DFT results

At the HSE06 level, hexagonal TaB₂ (remark: doubtful: it includes the strain energy of another functional's geometry) shows a heat of formation of -0.72 eV per atom. When TaB2 (P6/mmm) is measured, the formation enthalpy is -209.2 kJ/mol (hexagonal, 298 K).
At the MS1 level, RbRhSe2 in R3m shows a heat of formation of -0.76 eV per atom.
According to WC, rubidium magnesium gold telluride (RbMgAuTe₂) in Cmme, orthorhombic has a heat of formation of -0.70 eV per atom.
According to PET-MAD-S 1.6 (machine-learned potential), KTlIn2F4 in Pm has a heat of formation of -2.14 eV per atom.
At the HSE06 level, strontium lanthanum niobium oxide (Sr₂LaNbO₆) in C2/m, monoclinic shows a heat of formation of -3.10 eV per atom.
At the PET-MAD-S 1.6 (machine-learned potential) level, LiAsF₆ in C2/m, monoclinic shows a heat of formation of -2.59 eV per atom.
According to LDA, MoRu₂Ag intermetallic in P4/mmm, tetragonal (remark: doubtful: it includes the strain energy of another functional's geometry) has a heat of formation of 0.32 eV per atom.
According to PET-OMAD-S (machine-learned potential), thallium platinum chloride (Tl₂PtCl₆) in Fm3̄m, cubic has a heat of formation of -0.81 eV per atom.
According to LDA, SrPd₂SiAs in I4mm, tetragonal has a heat of formation of -0.85 eV per atom.
According to BEEF-vdW, potassium lanthanum titanium oxide (KLaTi₂O₆) in Imm2, orthorhombic has a heat of formation of -3.07 eV per atom.
According to PBEsol, WRh₃ intermetallic in P6₃/mmc, hexagonal has a heat of formation of -0.30 eV per atom.
At the r2SCAN+SOC level, Zr₂TaRu₆In₃ intermetallic in Cmmm, orthorhombic shows a heat of formation of -0.44 eV per atom.
At the WC level, HfSn2GeO8 in P2/m (remark: doubtful: it includes the strain energy of another functional's geometry) shows a heat of formation of -2.13 eV per atom.
At the r2SCAN level, Co2FeSn in P4/mmm shows a heat of formation of 0.00 eV per atom.
According to r2SCAN, strontium palladium phosphide (SrPdP) in P6₃/mmc, hexagonal has a heat of formation of -1.13 eV per atom.
According to HSE06, Cd₃ZnSeTe₃ in R3m, rhombohedral has a heat of formation of -0.64 eV per atom.